| compound | symmetry | case | method | remark | result |
|---|---|---|---|---|---|
| Si-I | - | In–vacancy pair (In_Si–V_Si), net spin moment: 2 μB for charge -1, 1 μB for charge -2 | DFT-HSE06 | it has rearranged away from the named sites; the spin is unsure; such values missed their lab check | emission linewidth at 0 K for hole capture by the -2 charge state 0.08 eV |
| 4H-SiC | - | Be-for-C substitution (Be_C), quasi-cubic C site, spin moment 1 μB in charge state -1 and 0 μB in charge state -2 | DFT-HSE06 | the same atoms are lower as another defect; such values missed their lab check | free-to-bound emission linewidth at 0 K (electron capture in charge state -1) 0.40 eV; emission linewidth at 0 K for hole capture by the -2 charge state 0.40 eV |
| HfSiO4 | I41/amd | O monovacancy (V_O), net spin moment: 1 μB for charge -1, 0 μB for charge -2 | DD-r2SCAN | one charge is never the lowest (negative U); the spin is unsure; a lower electronic state was found; such values missed their lab check | emission linewidth at 0 K for hole capture by the -2 charge state 0.51 eV |
| monoclinic HfO2 | - | Si-for-Hf substitution (Si_Hf), net spin moment: 1 μB for charge -1, 0 μB for charge -2 | DFT-r2SCAN | the host also self-traps holes; such values missed their lab check | emission linewidth at 0 K for hole capture by the -2 charge state 0.59 eV |
| α-Al2O3 | R-3c | Ru on Al's site, net spin 1 μB at charge 0 and 0 μB at charge -1 | HISS | such values missed their lab check | free-to-bound emission linewidth at 0 K (electron capture in charge state 0) 0.74 eV; emission linewidth at 0 K for hole capture by the -1 charge state 0.75 eV |
| wurtzite GaN | P63mc | Li on Ga's site next to a vacancy of N, net spin 0 μB at charge +1 and 1 μB at charge 0 | DFT-r2SCAN | one charge is never the lowest (negative U); such values missed their lab check | free-to-bound emission linewidth at 0 K (electron capture in charge state +1) 0.41 eV |
| β-Si3N4 | P63/m | Fe in an interstitial position (Fe_i), net spin moment: 2 μB for charge -2, 1 μB for charge -3 | HISS | the same atoms are lower as another defect; may be a broken-symmetry spin state; such values missed their lab check | emission linewidth at 0 K for hole capture by the -3 charge state 0.50 eV |
| sinoite (Si2N2O) | - | Si monovacancy (V_Si), net spin moment: 1 μB for charge +1, 0 μB for charge 0 | HISS | such values missed their lab check | free-to-bound emission linewidth at 0 K (electron capture in charge state +1) 0.68 eV |
| alpha-quartz SiO2 | P3221 | P-for-Si substitution (P_Si), spin-polarized, total moment 1 μB at charge state 0 and 0 μB at charge state -1, not the lowest-energy structure but a metastable one at charge state -1 | DFT-HSE06 | one charge is never the lowest (negative U); such values missed their lab check | emission linewidth at 0 K for hole capture by the -1 charge state 0.76 eV |
| wurtzite AlN | P63mc | Y-vacancy pair (Y_Al–V_Al), spin-polarized, total moment 1 μB at charge state -2 and 0 μB at charge state -3, not the lowest-energy structure but a metastable one at charge state -2 | DFT-HSE06 | such values missed their lab check | free-to-bound emission linewidth at 0 K (electron capture in charge state -2) 0.50 eV |
| cubic diamond (C) | - | Ge–vacancy pair (Ge_C–V_C), net spin moment: 1 μB for charge -1, 0 μB for charge -2 | DFT-HSE06 | such values missed their lab check | free-to-bound emission linewidth at 0 K (electron capture in charge state -1) 0.18 eV; emission linewidth at 0 K for hole capture by the -2 charge state 0.17 eV |
| zinc-blende SiGe | F-43m | Cd on Si's site, an ordered alloy, net spin 1 μB at charge -1 and 0 μB at charge -2 | DFT-r2SCAN | less sure for a partly filled level; such values missed their lab check | free-to-bound emission linewidth at 0 K (electron capture in charge state -1) 0.08 eV |
| bixbyite In2O3 | - | Cu-for-In substitution (Cu_In), at the In site with 6 O neighbors (average distance 2.18 Å), spin moment 2 μB in the 0 charge state and 1 μB in the -1 charge state, with the -1 charge state in a metastable structure | DFT-r2SCAN | one charge would lose its carrier to a band; the host also self-traps holes; such values missed their lab check | emission linewidth at 0 K for hole capture by the -1 charge state 0.41 eV |
| m-ZrO2 | - | Hg-for-Zr substitution (Hg_Zr), spin-polarized, total moment 0 μB at charge state 0 and 1 μB at charge state -1, not the lowest-energy structure but a metastable one at charge state 0 | DFT-r2SCAN | a lower electronic state was found; one charge is never the lowest (negative U); such values missed their lab check | free-to-bound emission linewidth at 0 K (electron capture in charge state 0) 0.50 eV |
| zinc-blende GaAs | F-43m | Cr-for-Ga substitution (Cr_Ga), net spin moment: 3 μB for charge 0, 4 μB for charge -1 | DFT-HSE06 | such values missed their lab check | free-to-bound emission linewidth at 0 K (electron capture in charge state 0) 0.10 eV; emission linewidth at 0 K for hole capture by the -1 charge state 0.11 eV |